Calculated properties

At the HSE06 + spin-orbit coupling level, holes in AgF (Pm-3m) shows a Seebeck coefficient S at T = 900 K and doping concentration 1e+18 cm⁻³ of 700 μV/K, a Seebeck coefficient S at T = 900 K and doping concentration 1e+19 cm⁻³ of 701 μV/K, a Seebeck coefficient S at T = 900 K and doping concentration 1e+20 cm⁻³ of 506 μV/K and a Seebeck coefficient S at T = 900 K and doping concentration 1e+21 cm⁻³ of 311 μV/K.

At the r2SCAN + spin-orbit coupling level, conduction electrons in SrHf(AsO4)2 (C2/m, monoclinic) shows a Seebeck coefficient S at T = 900 K and doping concentration 1e+18 cm⁻³ of -684 μV/K, a Seebeck coefficient S at T = 900 K and doping concentration 1e+19 cm⁻³ of -486 μV/K, a Seebeck coefficient S at T = 900 K and doping concentration 1e+20 cm⁻³ of -288 μV/K and a Seebeck coefficient S at T = 900 K and doping concentration 1e+21 cm⁻³ of -103 μV/K.

According to r2SCAN + spin-orbit coupling, valence-band holes in Ag3PO4 (I-42m, tetragonal) (remark: The undoped crystal's own electrons and holes change the coefficient by 10 μV/K or more up to 10¹⁹ per cm³ at 600 K and up to 10²⁰ at 900 K, and the second set's often at heavier doping and lower temperature too. Those values, of which some even have their sign reversed, hang on the gap, and on giving electrons and holes the same relaxation time. r2SCAN usually makes a gap too narrow. HSE06 gives these bands a gap of 1.64 eV) has a Seebeck coefficient S at T = 900 K and doping concentration 1e+18 cm⁻³ of -159 μV/K, a Seebeck coefficient S at T = 900 K and doping concentration 1e+19 cm⁻³ of -83 μV/K, a Seebeck coefficient S at T = 900 K and doping concentration 1e+20 cm⁻³ of 329 μV/K and a Seebeck coefficient S at T = 900 K and doping concentration 1e+21 cm⁻³ of 206 μV/K.

At the r2SCAN + spin-orbit coupling level, electrons in Sr6BiAl(BO3)6 (R-3) (remark: The electrons are so heavy that they may hop rather than move in bands, which the calculation assumes) shows a Seebeck coefficient S at T = 900 K and doping concentration 1e+18 cm⁻³ of -733 μV/K, a Seebeck coefficient S at T = 900 K and doping concentration 1e+19 cm⁻³ of -535 μV/K, a Seebeck coefficient S at T = 900 K and doping concentration 1e+20 cm⁻³ of -335 μV/K and a Seebeck coefficient S at T = 900 K and doping concentration 1e+21 cm⁻³ of -120 μV/K.

At the HSE06 + spin-orbit coupling level, holes in Ca2Ga2GeO7 (P21) (remark: The holes are so heavy that they may hop rather than move in bands, which the calculation assumes) shows a Seebeck coefficient S at T = 900 K and doping concentration 1e+18 cm⁻³ of 831 μV/K, a Seebeck coefficient S at T = 900 K and doping concentration 1e+19 cm⁻³ of 633 μV/K, a Seebeck coefficient S at T = 900 K and doping concentration 1e+20 cm⁻³ of 434 μV/K and a Seebeck coefficient S at T = 900 K and doping concentration 1e+21 cm⁻³ of 239 μV/K.

At the HSE06 + spin-orbit coupling level, valence-band holes in Y2Cl3 (yttrium chloride) (C2/m, monoclinic) (remark: The holes are so heavy that they may hop rather than move in bands, which the calculation assumes) shows a Seebeck coefficient S at T = 900 K and doping concentration 1e+18 cm⁻³ of 102 μV/K, a Seebeck coefficient S at T = 900 K and doping concentration 1e+19 cm⁻³ of 579 μV/K, a Seebeck coefficient S at T = 900 K and doping concentration 1e+20 cm⁻³ of 398 μV/K and a Seebeck coefficient S at T = 900 K and doping concentration 1e+21 cm⁻³ of 194 μV/K.

According to HSE06 + spin-orbit coupling, holes in KAsOF4 (P21/c) (remark: The holes are so heavy that they may hop rather than move in bands, which the calculation assumes) has a Seebeck coefficient S at T = 900 K and doping concentration 1e+18 cm⁻³ of 853 μV/K, a Seebeck coefficient S at T = 900 K and doping concentration 1e+19 cm⁻³ of 655 μV/K, a Seebeck coefficient S at T = 900 K and doping concentration 1e+20 cm⁻³ of 456 μV/K and a Seebeck coefficient S at T = 900 K and doping concentration 1e+21 cm⁻³ of 259 μV/K.

According to r2SCAN + spin-orbit coupling, conduction electrons in Zn2Ge2As3P (C2, monoclinic) (remark: The undoped crystal's own electrons and holes change the coefficient by 10 μV/K or more up to 10¹⁸ per cm³ at 900 K, and the second set's often at heavier doping and lower temperature too. Those values hang on the gap, and on giving electrons and holes the same relaxation time. r2SCAN usually makes a gap too narrow. HSE06 gives these bands a gap of 1.30 eV) has a Seebeck coefficient S at T = 900 K and doping concentration 1e+18 cm⁻³ of -571 μV/K, a Seebeck coefficient S at T = 900 K and doping concentration 1e+19 cm⁻³ of -399 μV/K, a Seebeck coefficient S at T = 900 K and doping concentration 1e+20 cm⁻³ of -232 μV/K and a Seebeck coefficient S at T = 900 K and doping concentration 1e+21 cm⁻³ of -106 μV/K.